[N12] orthorhombic TaPt (110) surface in #63, t_film = 5.4 Å: work function = 3.83 eV
[HSE06 hybrid DFT] trigonal Ge₆SSe₃Te₂ in #156, neutral tellurium vacancy defect (site 2 of 2), 36-atom simulation cell, with respect to the elemental phases (remark: doubtful: it includes the strain energy of another functional's geometry): formation energy = 2.45 eV
[optB88-vdW] TaW7 in Pm-3, Zr substituting for Ta, 1 in 8 (remark: doubtful): density of states within about 0.4 eV of the Fermi level = 0.527 states/eV per atom
[PET-OMAD-S (machine-learned potential)] beta-osmium tetraphosphide: formation energy = -0.44 eV/atom